Calculated properties

Within HSE06, an indium-for-hafnium substitution neighboring a fluorine-for-oxygen substitution in m-hafnium dioxide (charge -1, spin 1/2, on the O site with 3 Hf at a mean 2.08 Å, about C1 symmetry, nucleus: O with 3 Hf at 2.07 to 2.19 Å and 1 In at 2.41 Å, 2.41 Å from the atom with the most spin) (remark: this charge is never the stable one) is found to have a p-orbital spin population in the atom's PAW sphere of 0.015 electrons.